Q: What does PBEsol+DMFT give for Hf₃NbPd₈ in Immm?
A: The calculated E_g is 0.00 eV.

Q: What does r2SCAN meta-GGA give for CaBeSi₂As₄ in I4̄?
A: The calculated E_g is 1.15 eV.

Q: What does HSE06 hybrid DFT give for 9R-barium metasilicate (under biaxial strain of -1.2% in the (112̄0) plane)?
A: The calculated E_g is 5.47 eV.

Q: What does WC give for ScW₂B₆ in P6/mmm?
A: The calculated E_g is 0.00 eV.

In the lab, AlF3 (R-3c) shows a band gap of 11.0 eV (approximate value).
Q: What does HSE06 hybrid DFT give for rhombohedral aluminum trifluoride?
A: The calculated E_g is 10.47 eV.

Q: What does HSE03 give for NbMo in Fd3̄m (fixed VMo cell)?
A: The calculated E_g is 0.00 eV.

When ZnO (hexagonal (C6v)) is measured, the band gap is 3.44 eV (single crystal, direct).
Q: What does QSGW give for rock-salt ZnO in Fm-3m?
A: The calculated E_g is 3.80 eV.

Task: estimate the DFT (PBEsol) result for RbSnP in P3m1.
Answer: calculated E_g 0.68 eV